Simulation summary

trigonal Mg2ZnP2 (P3m1, no. 156) by the study of doping limits (r2SCAN, against HSE06's band edges) → n-type Fermi-level limit below EC 0.35 eV, E_pin(p-type) − E_VBM -0.04 eV, doping limit (lesser of n-type and p-type) -0.04 eV